Simulation summary

Task: estimate the hybrid DFT (HSE06) result for CoRuBr6 (C2/m).
Answer: largest spin moment on one atom 1.548 μB

Q: What does DFT (PBEsol) give for TiSn2TaO6 (Fm-3m)?
A: The density of states within about 0.2 eV of the Fermi level is 0.345 states/eV per atom.

Task: estimate the DFT (r2SCAN) result for RuPtAgAl (F-43m).
Answer: density of states within about 0.2 eV of the Fermi level 0.845 states/eV per atom, mean Fermi velocity 3.837 10⁵ m/s, spin polarisation near the Fermi level -49.48 % and largest spin moment on one atom 1.290 μB

Task: estimate the DFT (PBEsol) result for Rh4PtNi (Pm).
Answer: formation energy 0.06 eV/atom

Task: estimate the PET-OMat-S (machine-learned potential) result for AgTlVF6 (F-43m).
Answer: shear modulus (Hill average) 8.00 GPa, Young's modulus (Hill average) 22.32 GPa, elastic constant C11 48.81 GPa, elastic constant C12 29.01 GPa, elastic constant C44 6.93 GPa and Poisson's ratio (Hill average) 0.396

Q: What does DFT (r2SCAN) give for Sc2InGa2N5 (R3m)?
A: The volume is 10.9 Å³/atom.

Q: What does DFT (LDA) give for Ir2GaB2 (I4/mmm)?
A: The volume is 11.2 Å³/atom.

Q: What does r2SCAN+D3(BJ) give for IBrCl2 (P-1)?
A: The volume is 31.9 Å³/atom.